DFT results

HSE predicts that an O vacancy near the interface of amorphous HfO2 on amorphous In2O3 (0.6 Å into the amorphous In2O3 from interface 1, total charge 0, reaction: the O vacancy + H2 → 2 H on its cations) (remark: one path at one site in one model; not checked against measurements) has a ΔE‡ (forward) of 1.18 eV, an energy of the transition state relative to the final state of 1.11 eV and a reaction energy ΔEr (EFS − EIS) of 0.08 eV.
r²SCAN gives a Si dangling bond (backed by two C and one N) near the interface of nitrided SiO2 on 4H-SiC(11-20) (0.6 Å into the 4H-SiC from interface 1, total charge 0, reaction: Si• + HCl → Si-Cl + H) (remark: one path at one site in one model; the start is hardly a minimum; the reactants have a lower arrangement; not checked against measurements) a ΔE‡ (forward) of 0.00 eV.
RPBE predicts that a regular Zn-O bond near the interface of amorphous Al2O3 on amorphous InGa3Zn2O8 (0.5 Å into the amorphous InGa3Zn2O8 from interface 2, total charge 0, reaction: among the atoms of Zn-O + H2O, a step that breaks O-Al, Al-O and O-H and forms In-O, O-Al and O-H) (remark: one path at one site in one model; a more direct path may be much lower; not checked against measurements) has a ΔE‡ (forward) of 0.59 eV and an energy of the transition state relative to the final state of 0.40 eV.
HISS gives three-coordinated Si defect (2 × N, 1 × O neighbors) near the interface of Si(001) with Si4O5N2 (1.9 Å into the amorphous Si4O5N2 from interface 1, total charge 0, reaction: Si• + HCl → Si-Cl + H) (remark: one path at one site in one model; an end point may not be fully relaxed; not checked against measurements) a ΔE‡ (forward) of 0.97 eV, an energy of the transition state relative to the final state of 0.72 eV and a reaction energy ΔEr (EFS − EIS) of 0.25 eV.
r2SCAN+rVV10 gives an O vacancy near the interface of HfO2/SiO2 on Si0.75Ge0.25(001) strained to Si (0.3 Å into the Si0.75Ge0.25 from interface 1, the upper (001) face of Si0.75Ge0.25 against SiO2, total charge 0, reaction: Si-Si + H2O → Si-OH + H-Si) (remark: one path at one site in one model; not checked against measurements) a ΔE‡ (forward) of 3.21 eV, an energy of the transition state relative to the final state of 1.65 eV and a reaction energy ΔEr (EFS − EIS) of 1.56 eV.
r²SCAN predicts that O-vacancy defect near the interface of an amorphous ZrO2 film on amorphous SiO2 (5.6 Å into the amorphous ZrO2 from interface 1, total charge +1, reaction: H in the O vacancy → the vacancy + H on a nearby anion) (remark: one path at one site in one model; not checked against measurements) has a ΔE‡ (forward) of 2.62 eV.
HSE gives a Ge dangling bond back-bonded to three Ge atoms near the Al2O3/Ge(001) interface (0.7 Å into the Ge from interface 1, the upper (001) face of Ge against Al2O3, total charge +1, reaction: Ge-H → bare Ge + H in a nearby bond) (remark: one path at one site in one model; the bonds that change differ from those named; an end point may not be fully relaxed; more than one step, with one saddle converged; the path dips below its start; not checked against measurements) a ΔE‡ (forward) of 0.34 eV.
r²SCAN gives a C dangling bond back-bonded to three Si atoms near the Al2O3/4H-SiC(0001) interface (1.0 Å into the 4H-SiC from interface 2, the C face, (000-1), of 4H-SiC against Al2O3, total charge 0, reaction: C-H → bare C + H in a nearby bond) (remark: one path at one site in one model; the same calculation in HSE06 missed its lab check) a ΔE‡ (forward) of 3.01 eV.